According to GGA-PBEsol, the band of the Si-O stretch of OH bonded to Si (2 modes per cell) at the reacting site after the step Ge-O-H* + Hf(NMe2)4 → Ge-O-Hf(NMe2)3* + HNMe2 (earlier: GeCl4 binds at O-H and loses Cl as HCl, then H2O replaces the grafted group's Cl with OH, releasing HCl (three times)) on α-cristobalite SiO2(101) with 4.9 single silanols per nm² (1.6 nm² cell) (remark: the product may have lower forms) has an average length of the stretching bonds of 1.626 angstrom.

At the GGA-PBEsol level, the band of the C-C stretch of CH bonded to two C and Hf (mixed with the bend of CH bonded to two C and Hf; C-C stretch of CH3 bonded to C; the highest in wavenumber of 3 such; 2 modes per cell) at the reacting site after the step Si-H* + Hf(MeCp)2Me(OMe) → Si-Hf(MeCp)2(OMe)* + CH4 on Si(100)-(2×1), with one H on each dimer atom (1.2 nm² cell) (remark: the product may have lower forms) shows an average length of the stretching bonds of 1.417 angstrom.

At the GGA-PBEsol level, the band of the symmetric W-F stretch of F bonded to Ru and W (one mode per cell) at the reacting site after the step WF5* → WF4* + F* (earlier: WF6 dissociates at its bond to F) on pristine Ru(0001) (1.0 nm² cell) (remark: the product may have lower forms) shows an average length of the stretching bonds of 1.937 angstrom.

At the rev-vdW-DF2 level, the band of the antisymmetric Hf-O stretch of OH bonded to two Hf (4 modes per cell) at the reacting site after the step O-H* + MoO2Cl2 → O-MoO2Cl* + HCl on hydroxyl-covered monoclinic HfO₂(001) with 7.6 bridged OH groups per nm² (1.1 nm² cell) (remark: the product may have lower forms) shows an average length of the stretching bonds of 2.119 angstrom.

At the HSE06-D3(BJ) level, the band of the symmetric Si-N stretch of NH bonded to two Si (mixed with the rock of CH3 bonded to Si; symmetric Si-C stretch of CH3 bonded to Si; one mode per cell) at the reacting site after the step N-H* + SiMe3Cl → N-SiMe2Cl* + CH4 on β-Si₃N₄(0001) (NH₂: 6.0 nm⁻², NH: 6.0 nm⁻²) (1.5 nm² cell) (remark: the product may have lower forms) shows an average length of the stretching bonds of 1.709 angstrom.